{"formula": "gaseous HfCl3(acac)", "case": "name: (acetylacetonato)trichlorohafnium", "xc": "ωB97X-D3(BJ)", "smallest Cl-Hf-O angle [degrees]": 88, "largest Cl-Hf-O angle [degrees]": 166, "O-Hf-O angle [degrees]": 78}